formula, method, remark, depth of the deepest binding site below the free-atom energy (positive if bound) [eV], transition-state energy for penetration relative to the free atom [eV], "ΔE at the most stable site, relative to an adatom on the defect-free sheet [eV]", "saddle-point energy for permeation through the sheet, relative to an adatom on the pristine sheet [eV]"
one Pd atom on free-standing monolayer h-BN with a single B vacancy whose 3 rim atoms are replaced by O, HSE06+rVV10 on r2SCAN+rVV10 geometries, the same calculation in r2SCAN+rVV10 missed its lab check, 1.01, 1.67, -0.02, 2.66